With DD-RSH-CAM, we obtain for Ge-site Au in α-quartz germanium dioxide a distance between Au and its nearest neighbor O in the -3 charge state of 1.97 Å and a gold displacement from the lattice site in the -3 charge state of 1.23 Å.